{"compound": "β-Ga2O3", "space_group": "C2/m", "system": "N on O's site next to N on O's site, charge +1, spin 1/2, on the O site with 3 Ga at a mean 1.87 Å and the O site with 3 Ga at a mean 1.87 Å, about C2h symmetry, nucleus: Ga with 4 O at 1.83 to 1.86 Å, 4.16 Å from the atom with the most spin, mean of 4 alike", "method": "DD-PBE0 on HSE06 geometries", "remark": "this charge is never the stable one; the isotropic part lacks core polarization", "Fermi contact term for ⁶⁹Ga [MHz]": -2.59, "anisotropic part (A∥ − a_iso)/2 of the ⁶⁹Ga hyperfine interaction [MHz]": 0.19}
{"compound": "wurtzite GaN", "space_group": "P63mc", "system": "Co on Ga's site, charge 0, spin 2, about Cs symmetry, nucleus: Ga with 4 N at 1.94 to 1.95 Å, 3.18 Å from the atom with the most spin, mean of 2 alike, the higher in isotropic coupling's size of 2 such", "method": "r2SCAN on HSE06 geometries", "remark": "the isotropic part lacks core polarization; in a test radical the isotropic part was over 25% off the all-electron value", "Fermi contact term for ⁶⁹Ga [MHz]": 6.45, "anisotropic part (A∥ − a_iso)/2 of the ⁶⁹Ga hyperfine interaction [MHz]": 1.56}
{"compound": "InGaZnO4 (IGZO)", "space_group": "P2/m", "system": "hafnium–vacancy complex (Hf_In–V_Zn), Ga and Zn ordered in rows, charge 0, spin 1/2, on the In site with 6 O at a mean 2.19 Å, about C1 symmetry, nucleus: Ga with 5 O at 1.87 to 2.18 Å, 1.89 Å from the atom with the most spin", "method": "DFT-HSE06", "remark": "this charge is never the stable one; the isotropic part lacks core polarization", "Fermi contact term for ⁶⁹Ga [MHz]": -98.1, "anisotropic part (A∥ − a_iso)/2 of the ⁶⁹Ga hyperfine interaction [MHz]": -1.08}
{"compound": "GaAs (gallium arsenide)", "system": "gallium on the arsenic site, charge -1, spin 1/2, about C3v symmetry, nucleus: Ga with 3 As at 2.45 to 2.46 Å and 1 Ga at 2.55 Å, 2.55 Å from the atom with the most spin", "method": "DD-PBE0 on HSE06 geometries", "remark": "the isotropic part lacks core polarization", "Fermi contact term for ⁶⁹Ga [MHz]": 461, "anisotropic part (A∥ − a_iso)/2 of the ⁶⁹Ga hyperfine interaction [MHz]": 59.4}